DFT results

We ran PBEsol ΔSCF on r2SCAN+rVV10 geometries on a surface Hf atom (bonded to 6 O, and to O of the adsorbate; 1.9 Å below the adsorbate-free surface's top heavy atom) beside reacted acetylacetone (enol) (split into C5H7O2 (on Hf) and H (on O)) on hydroxylated monoclinic HfO2(-111), with 2.3 terminal OH, 2.3 bridging OH and 2.3 H2O per nm² (coverage 0.76 per nm²) (remark: its lab check passed, but had no case like this; other products may be lower; less sure for a transition metal in a compound) and found that its Hf 4f7/2 binding energy shift relative to the substrate peak is 0.27 eV.